Q: What does r2SCAN with independent particles and HSE06's gap, where absorption reaches 1 per μm give for KSbO2 [C2/c] (gap: HSE06, wavelength: 589, thickness: 500)?
A: The absorption onset (α = 1 μm⁻¹) is 3.39 eV.

Q: What does r2SCAN+rVV10 give for PbSnTe4 [P3m1]?
A: The planar-surface α_s is 23 %, the plasmonic FOM (−Re ε/Im ε) at 300 nm is 1.37 and the intermediate principal plasma energy normalized to the largest is 1.

Q: What does r2SCAN give for HgIn2O4 [Fd-3m]?
A: The calculated density is 8.21 g/cm³, the energy relative to competing phases is 23 meV/atom and the cohesive energy E_c is 3.79 eV atom⁻¹.

Q: What does r2SCAN give for Sc2CO [R-3m]?
A: The enthalpy of formation is -1.63 eV atom⁻¹.